In2BP3O12 (P63/m) | r²SCAN | ΔE$_f$ -2.3 eV per atom
Li2Si7As6 (C2/m) | r²SCAN+rVV10 | average surface energy of the equilibrium crystal shape 0.45 J/m^2 | Wulff area fraction of the main facet family 50 % | degree of flatness of the equilibrium particle shape 1.65 | crystal elongation from the Wulff construction 2.09 | equilibrium crystal shape (ECS) sphericity Ψ 0.73 | formation energy at a particle size of 5 nm -0.115 eV per atom
Zr$_5$TaC$_6$ (No. 12), (10$\bar{1}$)-oriented surface | the study of adsorption in BEEF-vdW (on RPBE's structures) | BEEF-vdW ensemble uncertainty in the O adsorption energy 0.14 eV
Na$_3$Be$_2$ZnP$_3$ (No. 63), (302)-oriented surface | r²SCAN | surface energy σ 0.8 J/m^2